Simulation summary

[PBE] TiVZn6 in P4/mmm: bulk modulus B0 = 108 GPa
[PBEsol] willemite-II trisilicon tetranitride, uniaxially strained by -0.75% along [111]: mh* (harmonic average over directions) = 1.284 m_e, strain energy = 0.928 meV atom⁻¹, uniaxial normal stress (compression negative) = -3.870 GPa
[PBE+D3(BJ)] Au5CuSn6 in P-3m1 (remark: doubtful: it includes the strain energy of another functional's geometry): formation enthalpy = -0.16 eV/atom
[PBE] YVFe11 in Imm2: formation enthalpy = -0.06 eV/atom